First-principles data

Task: estimate the r2SCAN+rVV10 result for pseudomorphic vanadium on the bare (100) face of cubic-phase TaN (remark: this method missed its lab check on wetting; includes a change of the substrate itself; a soft, vacancy-free slab, unlike the real crystal).
Answer: energy per atom to add monolayer 3 from the unstrained bulk metal -0.12 eV